Simulation summary

When SrHfO₃ perovskite with 2 Bi on Sr sites and 1 strontium vacancy per 8 f.u. (lowest-energy configuration found, zero stress, space group Pm) is calculated with r²SCAN+rVV10 (remark: not checked against measurements), the mean bond distance around Sr is 2.675 Å, the minimum bond length around Sr is 2.487 Å, the Sr effective coordination number is 8.3, the Δr_max(Sr) from the ideal site is 0.20 Å, the mean bond distance around Bi is 2.362 Å and the minimum bond length around Bi is 2.269 Å.
When a perovskite cell of 8 SrZrO₃ units with co-substitution of 1 Zr by Al and 1 O by F (lowest-energy configuration found, zero stress, space group P1) is calculated with r²SCAN+rVV10 (remark: not checked against measurements), the mean bond distance around Sr is 2.691 Å, the minimum bond length around Sr is 2.475 Å, the Sr effective coordination number is 8.3, the Δr_max(Sr) from the ideal site is 0.19 Å, the mean bond distance around Zr is 2.086 Å and the minimum bond length around Zr is 1.982 Å.
We ran r²SCAN+rVV10 on a (001) superlattice composed of the perovskites SrTiO₃ and SrHfO₃ (period of 1 + 3 cation planes, relaxed to zero stress, Pc symmetry) (remark: not checked against measurements) and found that its mean bond distance around Sr is 2.706 Å, its minimum bond length around Sr is 2.500 Å, its Sr effective coordination number is 8.9, its Δr_max(Sr) from the ideal site is 0.21 Å, its mean bond distance around Ti is 1.926 Å and its minimum bond length around Ti is 1.855 Å.
We ran r²SCAN+rVV10 on a (111) superlattice of rock-salt SrO and BaO (2 and 2 cation planes in turn, stress-free, space group R-3m) (remark: not checked against measurements) and found that its mean bond distance around Sr is 2.610 Å, its minimum bond length around Sr is 2.609 Å, its Sr effective coordination number is 6, its Δr_max(Sr) from the ideal site is 0.10 Å, its mean bond distance around Ba is 2.724 Å and its minimum bond length around Ba is 2.724 Å.
We ran r²SCAN+rVV10 on a perovskite cell of 8 SrZrO₃ units with co-substitution of 1 Zr by Mg and 2 Sr by La (lowest-energy configuration found, zero stress, space group P1) (remark: not checked against measurements) and found that its mean bond distance around Sr is 2.657 Å, its minimum bond length around Sr is 2.467 Å, its Sr effective coordination number is 7.5, its Δr_max(Sr) from the ideal site is 0.30 Å, its mean bond distance around La is 2.554 Å and its minimum bond length around La is 2.371 Å.
When a (110) superlattice composed of the perovskites SrTiO₃ and SrHfO₃ (3/1 cation-layer sequence, zero stress, sp. gr. P21) is calculated with r²SCAN+rVV10 (remark: not checked against measurements), the mean bond distance around Sr is 2.732 Å, the minimum bond length around Sr is 2.545 Å, the Sr effective coordination number is 10.6, the Δr_max(Sr) from the ideal site is 0.14 Å, the mean bond distance around Ti is 1.949 Å and the minimum bond length around Ti is 1.835 Å.